First-principles data

Q: What does DFT (r2SCAN) give for orthorhombic Ni2Ir3TaO12 (Cmmm)?
A: The net spin moment is 0.00 μ_B/atom.

Task: estimate the DFT (r2SCAN) result for monoclinic AlSiPN4 (P2_1/m).
Answer: net spin moment 0.00 μ_B/atom

Task: estimate the DFT (r2SCAN) result for hexagonal InTi5N4 (P6_3/mmc) (remark: the magnetic order is undecided).
Answer: net spin moment 0.05 μ_B/atom

Q: What does r2SCAN+U give for monoclinic Cu3O4 (P2_1/c)?
A: The net spin moment is 0.00 μ_B/atom.

Q: What does DFT (r2SCAN) give for rhombohedral Y3ScO6 (R-3)?
A: The net spin moment is 0.00 μ_B/atom.

Task: estimate the r2SCANh result for CaPbZrTiO6 (P21).
Answer: net spin moment 0.00 μ_B/atom

Task: estimate the DFT (r2SCAN) result for monoclinic Ba2SiSb4 (Cm).
Answer: net spin moment 0.00 μ_B/atom

Task: estimate the DFT (PBEsol) result for hexagonal CaIn9 (P6_3mc).
Answer: net spin moment 0.00 μ_B/atom

Task: estimate the r2SCAN+rVV10 result for monoclinic AgAuIn2Te2Se2 (C2).
Answer: net spin moment 0.00 μ_B/atom

Task: estimate the hybrid DFT (HSE06) result for WAl2C2 (P-6m2).
Answer: net spin moment 0.00 μ_B/atom

Task: estimate the rev-vdW-DF2 result for tetragonal SiCO4 (I-4).
Answer: net spin moment 0.00 μ_B/atom

Q: What does DFT (r2SCAN) give for monoclinic Pd3SnO8 (Pm)?
A: The net spin moment is 0.00 μ_B/atom.